With hybrid DFT (HSE06), we obtain for Ga4Sb3As (No. 121) a computed band gap of 0.9 eV. Experimentally, GaAs0.25Sb0.75 (alloy, F-43m) has a band gap of 0.68 eV (polycrystal, 300 K, optical).
Calculations on a (331)-oriented surface of Sr2Sb2O7 (No. 227) with DFT (r2SCAN) yield a surface energy of 1.4 J/m².